DFT results

Q: What does r2SCAN+rVV10 on rev-vdW-DF2 geometries give for an ordered monolayer of the alkyne C14H26 (R-C≡CH → RCC* + ½ H2, R = dodecyl) on bare Ni(111) (remark: this kind of calculation missed its lab check)?
A: The packing density with the lowest energy per molecule (out of 3.85, 4.81 and 5.5) is 5.50 molecules/nm².

Task: estimate the rev-vdW-DF2 result for the reaction AlH(N(CH3)3)* → AlH* + N(CH3)3* on Al/Cu-terminated θ-CuAl2(101) (remark: this method missed its lab check).
Answer: activation barrier from the adsorbed reactant 0.78 eV

Task: estimate the HSE06 hybrid DFT result for an As vacancy in the interfacial region between HfO2 and the Ga-terminated GaAs(001) substrate (4.7 Å into the GaAs from interface 1, the upper cation-terminated (001) face of GaAs against HfO2, site bonded to 4 Ga) (remark: one site in one model; not converged with the cell's size; this method missed its lab check).
Answer: transition level above valence band of GaAs (+1/-1) 0.69 eV, transition level below conduction band of GaAs (+1/-1) 0.56 eV, transition level above valence band of amorphous HfO2 (+1/-1) 2.85 eV and transition level below conduction band of amorphous HfO2 (+1/-1) 2.70 eV

Q: What does RPBE give for Th diffusion along the Σ5 (310)[001] symmetric tilt grain boundary in fcc Ir (remark: the same calculation in r2SCAN missed its lab check)?
A: The migration barrier of the pair of substitutional Th and a vacancy on Ir sites (along [001]) is 3.12 eV, the migration barrier of the pair of substitutional Th and a vacancy on Ir sites (along [1-30]) is 2.90 eV, the migration barrier of the Th interstitial or interstitialcy (along [001]) is 3.08 eV and the migration barrier of the Th interstitial or interstitialcy (along [1-30]) is 3.32 eV.

Q: What does ωB97M-V/SMD//B3LYP-D4 give for the fourth transition state in the aqueous cleavage of the B-O bond of B(OH)2-OSi(OH)3 (a cluster model of borosilicate glass) by water (6 further explicit waters, in pure water, associative path; at this point: B-O breaks)?
A: The B-O Wiberg bond order (bond to the leaving group) is 0.34, the intrinsic atomic orbital charge on the central B is 0.92 e and the intrinsic atomic orbital charge on the leaving O is -0.82 e.

Q: What does DD-PBE0 on HSE06 geometries give for Si on the Hf site paired with Y on the Hf site (Si_Hf–Y_Hf) in monoclinic hafnium(IV) oxide (P21/c) (charge 0, spin 1/2, about C1 symmetry, nucleus: O with 3 Hf at 2.05 to 2.13 Å, 2.72 Å from the atom with the most spin) (remark: a lower, rearranged state exists)?
A: The isotropic ¹⁷O hyperfine coupling a is -3.60 MHz, the axial ¹⁷O hyperfine coupling b (A∥ = a + 2b) is -2.94 MHz, the quadrupole coupling eQVzz/h of ¹⁷O is -0.70 MHz and the net spin on the atom (in its Voronoi cell) is 0.016 electrons.

Q: What does ωB97M-V with measured sublimation enthalpies give for the reaction Rh(hfac)(CO)2(g) + NH3(g) → Rh(s) + 2 CF3CHO(g) + HCN(g) + 2 CO(g) + 1/2 H2(g) (hfac: hexafluoroacetylacetonate) (remark: this method missed its lab check)?
A: The reaction enthalpy at 298 K is 2.65 eV.

Q: What does r2SCAN+rVV10 give for polar orthorhombic (Pca21) Hf0.5Zr0.5O2 with Ca on 6.25% of the cation sites and compensating vacancies on 3.12% of the O sites (clamped to the polar phase's (111) plane at 0% biaxial strain, in its own lowest orientation, one quasi-random Hf15Zr15Ca2O62 cell) (remark: not checked against measurements)?
A: The shortest edge of the pseudocubic cell is 5.048 Å, the middle edge of the pseudocubic cell is 5.107 Å and the longest edge of the pseudocubic cell is 5.252 Å.

Task: estimate the HISS result for V_O near the Al2SiO5/GaN(0001) interface (2.4 Å into the amorphous Al2SiO5 from interface 1, the Ga face, (0001), of GaN against Al2SiO5, total charge +1, reaction: among the atoms of Si-H-Si, a step that breaks O-Al, O-Si, O-Al and Si-H and forms O-H, Al-O and Si-Si) (remark: one path at one site in one model; a more direct path may be much lower; the products have a lower arrangement; not checked against measurements).
Answer: reverse barrier 2.04 eV

Q: What does r2SCAN + a Boltzmann size-effect model give for orthorhombic InNi2Lu2 (Cmmm) ((110) top surface, in-plane current perpendicular to [001], single crystal, fully diffuse surfaces, setting with a < b) (remark: not checked against measurements; its bulk resistivity comes from a calculation that missed its lab check)?
A: The thin-film resistivity at 295 K (5 nm thick) is 60.0 μΩ cm, the thin-film resistivity at 295 K (10 nm thick) is 46.5 μΩ cm and the thin-film resistivity at 295 K (20 nm thick) is 39.4 μΩ cm.

Q: What does r2SCAN with semicore states give for an O atom (bonded to 3 Ga at 1.83 to 1.91 Å) in amorphous In-Ga oxide (In:Ga = 1:5) (defect-free, quenched sample 4) (remark: such values missed their lab check; a learned potential made the glass)?
A: The quadrupole coupling C_Q of ¹⁷O is 5.09 MHz.

Q: What does r2SCAN on HSE06 geometries give for Ti on the Zr site paired with an O monovacancy (Ti_Zr–V_O) in monoclinic zirconium(IV) oxide (P21/c) (charge 0, spin 1, on the O site with 3 Zr at a mean 2.09 Å, about C1 symmetry, nucleus: Ti with 6 O at 2.04 to 2.28 Å, part of the defect and with the most spin) (remark: transition-metal guests' couplings missed their lab check; much of the isotropic part may be the PAW potential's error; the orbital term is left out, and may be large; in a test radical the isotropic part was over 25% off the all-electron value)?
A: The isotropic ⁴⁷Ti hyperfine coupling a is -2.48 MHz.